[DFT-PBEsol] NaLiRaSnSe4 (space group I-4): speed of sound (longitudinal, polycrystalline) = 3.174 km s⁻¹, transverse acoustic velocity vT in polycrystalline form = 1.706 km s⁻¹, θD from the mean sound velocity = 185.8 K
[DFT-PBEsol] HfCo5 intermetallic (space group Cmmm): speed of sound (longitudinal, polycrystalline) = 5.510 km s⁻¹, transverse acoustic velocity vT in polycrystalline form = 2.937 km s⁻¹, θD from the mean sound velocity = 429.8 K